First-principles data

At the r2SCAN+rVV10 level, a shorted FeCAP made of (001)-oriented Pca21 Hf0.5Zr0.5O2 and W(110) electrodes (8 cation planes thick, ordered alloy, bcc W strained to fit the film, abrupt single-domain model, polarization counted from cubic fluorite, polarized from bottom to top, with one added H atom in the top electrode, one per 79 Å², neutral cell) (remark: not checked against measurements) shows an added-H formation energy with H2 at 0 K as reference, no corrections of 0.40 eV, a defect-induced Bader electron gain of the bottom electrode's own atoms of -0.01, a defect-to-top-electrode electron transfer (Bader, electrode atoms only) of -0.46, a Bader charge of the added H of -0.48 e and a depth of the added H past the electrode's first metal plane of 0.96 Å.
According to r2SCAN+rVV10, a shorted capacitor of wurtzite Al0.67Sc0.33N (0001) between Pt(111) electrodes (8 cation planes thick, ordered alloy with zigzag chains of the rarer cation, fcc Pt strained to fit the film, abrupt single-domain model, polarized from bottom to top, with one added H atom in the layer of cation plane 3 from the bottom, one per 55 Å², neutral cell) (remark: not checked against measurements) has an added-H formation energy with H2 at 0 K as reference, no corrections of 0.46 eV, a defect-induced Bader electron gain of the bottom electrode's own atoms of 0.19, a defect-to-top-electrode electron transfer (Bader, electrode atoms only) of 0.10 and a Bader charge of the added H of 0.36 e.